Simulation summary

* Cs3Mg2NiF9 (P63/mmc, hexagonal): PBE+U ΔH_f -3.19 eV atom⁻¹
* Ti2Te3 (P-31c, trigonal): PBEsol volume 23.7 Å3/atom
* TaWN2 (P3m1, trigonal), -1.6% (0001) biaxial strain: PBE volume 12.3 Å3/atom
* GaBN2 (P3m1), -0.8% biaxial strain in the (0001) plane: r2SCAN volume 8.5 Å3/atom
* L10 NiFe, +1% [001] uniaxial strain: MACE-MPA-0 (machine-learned potential) strain energy 0.803 meV atom⁻¹, uniaxial stress (+ tensile, − compressive) 2.269 GPa
* KZnF3 fluoroperovskite, uniaxial strain ∥ [001]: -2.4%, transverse dimensions constant: r2SCAN strain energy 3.739 meV atom⁻¹, uniaxial stress (+ tensile, − compressive) -3.935 GPa
* AlSe (I4/mcm): r2SCAN volume 23.8 Å3/atom
* LiPd2Mg (Fm-3m, cubic): PET-OMat-S (machine-learned potential) polycrystalline shear modulus in the Voigt-Reuss-Hill approximation 35.10 GPa, VRH Young's modulus 92.38 GPa, elastic tensor component C11 112.0 GPa, elastic tensor component C12 69.44 GPa, elastic tensor component C44 49.09 GPa, ν (Hill average) 0.316
* GeSn3S7Te (R3m): SevenNet-0 (machine-learned potential) ΔH_f -0.31 eV atom⁻¹
* ScGa2AlN4 (Pm, monoclinic), +2% [010] uniaxial strain: GW (G0W0@PBE) calculated VBM–CBM gap 3.62 eV
* InSbS3, 2D sheet, at the lattice parameters of InSbSe3: GLLB-SC calculated min. direct gap 2.019 eV
* TiS2 (P-3m1, trigonal), +1.5% (0001) biaxial strain: GFN1-xTB (tight binding) (remark: doubtful: it relaxed to a cell whose proportions differ from the given one's by over 8%; without LO-TO splitting) highest optical phonon frequency at Γ 307 1/cm
* Ga3PAsSb (Imm2, orthorhombic): PBE+D3 volume 24.7 Å3/atom
* PbGeO2, 2D sheet: PBE directionally averaged hole effective mass (harmonic mean) 1.853 m_e
* CuPt (P4/mmm, tetragonal): rSCAN (remark: doubtful: it includes the strain energy of another functional's geometry) ΔE relative to the CuPt-type structure 27.19 meV atom⁻¹
* Ba2PtAuAs2 (P-6m2), +0.75% biaxial strain in the (11-20) plane: PBE out-of-plane strain normal to (11-20) -0.587 %
* Fe3Co (P4/mmm, tetragonal): PET-OMat-S (machine-learned potential) volume 11.5 Å3/atom
* AgCuCoSn (F-43m, cubic), at a pressure of 2.5 GPa: r2SCAN density of states within about 0.2 eV of the Fermi energy 0.285 states/eV per atom, ⟨v_F⟩ 7.944 10⁵ m/s, spin polarisation in the vicinity of the Fermi level -12.10 %
* HfPtSe4 (P2/m), at 4 GPa: PBE+D3(BJ) a 5.628 Å, b-axis lattice constant 3.701 Å, lattice parameter c 5.945 Å, mass per unit volume 9.258 g/cm³, average nearest-neighbor distance 2.562 Å, smallest first-neighbour distance of platinum 2.528 Å
* MnFe3Pt2Pd2 (Pmmm, orthorhombic), uniaxial strain ∥ [100]: +2.4%, transverse dimensions constant: PBEsol density of states within about 0.2 eV of the Fermi energy 1.127 states/eV per atom, spin polarisation in the vicinity of the Fermi level -47.09 %, maximum local spin moment 3.268 Bohr magnetons
* MoPdGe (P-62m, hexagonal): MACE-MPA-0 (machine-learned potential) (remark: doubtful: it relaxed to a cell whose proportions differ from the given one's by over 8%) polycrystalline shear modulus in the Voigt-Reuss-Hill approximation 65.07 GPa, VRH Young's modulus 176.2 GPa, elastic tensor component C11 290.2 GPa, elastic tensor component C12 152.6 GPa, elastic tensor component C13 183.1 GPa, elastic tensor component C33 207.8 GPa
* Al3B3N4Sb2 (Amm2, orthorhombic): PET-OMat-S (machine-learned potential) (remark: doubtful: it includes the strain energy of another functional's geometry) ΔH_f -0.07 eV atom⁻¹
* TiN (P63/mmc, hexagonal): PBE (remark: without LO-TO splitting) highest optical phonon frequency at Γ 692 1/cm
* Hf2Ti3NbN6 (C2/m, monoclinic), -2% (001) biaxial strain: PET-MAD-S 1.6 (machine-learned potential) volume 10.2 Å3/atom